AuO (C2/c), electrons
functional: HSE06 + SOC
Seebeck coefficient S at T = 300 K and doping concentration 1e+18 cm⁻³: 57 μV K⁻¹
Seebeck coefficient S at T = 300 K and doping concentration 1e+19 cm⁻³: -25 μV K⁻¹
Seebeck coefficient S at T = 300 K and doping concentration 1e+20 cm⁻³: -184 μV K⁻¹
Seebeck coefficient S at T = 300 K and doping concentration 1e+21 cm⁻³: -44 μV K⁻¹

barium niobium oxide (Ba₂Nb₂O₇) (Cmc2₁, no. 36)
functional: r2SCAN
maximum thickness-shear electromechanical coupling coefficient k²: 17.4 %
maximum effective transverse piezoelectric coefficient e_31,f: 4.16 C/m2
highest figure of merit for piezoelectric energy harvesting: 40.2 GPa

hafnium disulphide (R3̄m, no. 166), electrons
functional: HSE06 + SOC
Seebeck coefficient S at T = 600 K and doping concentration 1e+18 cm⁻³: -630 μV K⁻¹
Seebeck coefficient S at T = 600 K and doping concentration 1e+19 cm⁻³: -433 μV K⁻¹
Seebeck coefficient S at T = 600 K and doping concentration 1e+20 cm⁻³: -240 μV K⁻¹
Seebeck coefficient S at T = 600 K and doping concentration 1e+21 cm⁻³: -86 μV K⁻¹

nickel iron niobium oxide (Ni₂FeNbO₆) (R3, no. 146), T/K = 300
functional: r2SCAN+U
single-grain lattice thermal conductivity κ_l (a axis, 100 nm grain): 5.4 W/m·K
phonon thermal conductivity in the b direction inside one 100 nm grain: 5.4 W/m·K
intragranular κ_lat along the c axis (grain size 100 nm): 5.2 W/m·K

CaLa3Ti4O12 (Pm)
functional: PBEsol+U
highest polar LO phonon frequency: 698 cm^-1

calcium iron titanium oxide (Ca₃Fe₂TiO₈) (P2₁, no. 4)
functional: r2SCAN+U and HSE06
maximum thickness-shear electromechanical coupling coefficient k²: 0.5 %
maximum effective transverse piezoelectric coefficient e_31,f: 0.65 C/m2
highest figure of merit for piezoelectric energy harvesting: 1.6 GPa

Sr₄BiAsO (I4mm, no. 107)
functional: r2SCAN + SOC
ratio of a-axis electrical conductivity to relaxation time at 600 K without doping: 0.00020 ×10¹⁸ per Ω m s
ratio of a-axis electrical conductivity to relaxation time at 900 K without doping: 0.010 ×10¹⁸ per Ω m s
σ_cc/τ at zero doping and T = 600 K: 2.7e-05 ×10¹⁸ per Ω m s
σ_cc/τ at zero doping and T = 900 K: 0.0014 ×10¹⁸ per Ω m s

ordered In₁.₅Al₀.₅O₃ (R3̄, no. 148)
functional: r2SCAN
rate of change of band-gap energy with temperature at 300 K: -0.62 meV/K
zero-point motion correction to the bandgap: -455 meV
E_g(300 K) − E_g(static lattice): -552 meV
ΔE_g (0 K → 300 K): -97 meV
average ion-clamped dielectric constant: 4.00

dilithium 4,4'-biphenyldicarboxylate (C₁₄H₈Li₂O₄), electrons
functional: HSE06 + SOC
maximum S²σ/τ at 300 K: 10 ×10¹⁰ W/(m K² s)
maximum S²σ/τ at 600 K: 15 ×10¹⁰ W/(m K² s)
maximum S²σ/τ at 900 K: 16 ×10¹⁰ W/(m K² s)

β-magnesium diphosphate (C2/m, no. 12)
functional: r2SCAN
remark: without LO-TO splitting
highest Γ-point phonon frequency: 1142 cm^-1

ordered Sr₀.₅Ca₀.₅Se₀.₅S₀.₅ (R3m, no. 160), T/K = 300
functional: r2SCAN+rVV10
median MFP of heat-carrying phonons: 34 nm
median group velocity of heat-carrying phonons: 2.4 km s⁻¹
median τ_ph (heat carriers): 12 ps

yttrium vanadium oxide (Y₃VO₆) (R3̄, no. 148)
functional: r2SCAN+U and HSE06
optical dielectric constant: 3.81
lattice contribution to the static dielectric constant: 8.51
refr. index: 1.95
birefringence δ: 0.033
reflectance in the transparent region below the gap: 0.104
high-frequency polarizability α_∞: 15.7 Å³ per formula unit